Formula & Symmetry & Method & Bulk modulus [GPa] & experimental value \\
\hline
Rh$_{4}$Zn$_{5}$Ge & #12 & DFT (r2SCAN) & 170 & - \\
ZrTaC$_{2}$ & #123 & DFT (r2SCAN) & 283 & - \\
SrAl$_{4}$Sb$_{2}$O$_{12}$ & #87 & DFT (r2SCAN) & 159 & - \\
Ir$_{3}$Si$_{2}$ & #164 & DFT (r2SCAN) & 264 & - \\
SiP$_{2}$Se$_{6}$ & #146 & r2SCAN+rVV10 & 25 & - \\
ZrPd4Pt3 & Immm & DFT (r2SCAN) & 206 & - \\
ZrTi2Pt9 & P4/mmm & DFT (r2SCAN) & 253 & - \\
2H-niobium diselenide & - & r2SCAN+rVV10 & 45 & bulk modulus 41 GPa \\
WCo$_{2}$Pt & #119 & DFT (r2SCAN) & 254 & - \\
Sc5Al3C4 & P4/mbm & DFT (r2SCAN) & 126 & - \\
Ba$_{2}$Ta$_{6}$O$_{15}$(SeO$_{3}$)$_{2}$ & #12 & DFT (r2SCAN) & 140 & - \\
Mg$_{3}$NiIr$_{2}$In$_{3}$ & #189 & DFT (r2SCAN) & 110 & - \\
CeNI & P4/nmm & r2SCAN+rVV10 & 38 & - \\
Sc3Mg12Zr & P4/mmm & DFT (r2SCAN) & 48 & - \\
AuAlTe$_{2}$ & #84 & r2SCAN+rVV10 & 15 & - \\
Ga2SnO4 & Ama2 & DFT (r2SCAN) & 61 & - \\
LaPt$_{4}$In$_{6}$ & #121 & DFT (r2SCAN) & 107 & - \\
Ba$_{4}$Au & #221 & DFT (r2SCAN) & 15 & - \\
Hf$_{2}$MnFe$_{3}$ & #166 & DFT (r2SCAN) & 149 & - \\
MgCd$_{4}$Te$_{5}$ & #119 & r2SCAN+rVV10 & 42 & - \\
Ru$_{2}$Ga$_{3}$ & #139 & DFT (r2SCAN) & 192 & - \\
CaNb$_{3}$S$_{6}$ & #182 & DFT (r2SCAN) & 67 & - \\
CaWB$_{3}$ & #11 & DFT (r2SCAN) & 190 & - \\
WMoSeS$_{3}$ & #187 & r2SCAN+rVV10 & 57 & - \\
LiSr$_{3}$NbO$_{6}$ & #167 & DFT (r2SCAN) & 101 & - \\
BaAlPbH & #156 & r2SCAN+rVV10 & 41 & - \\
BaCdOSe & P63mc & r2SCAN+rVV10 & 54 & - \\
CaIn$_{2}$P$_{2}$ & #166 & r2SCAN+rVV10 & 62 & - \\
wurtzite-derived orthorhombic zinc tin nitride & #33 & DFT (r2SCAN) & 151 & - \\
MnAu2F8 & P21/c & r2SCAN+U & 22 & - \\
Y6GaTe3Se2 & C2/m & r2SCAN+rVV10 & 69 & - \\
NH$_{4}$TlCl$_{4}$ & #88 & r2SCAN+rVV10 & 17 & - \\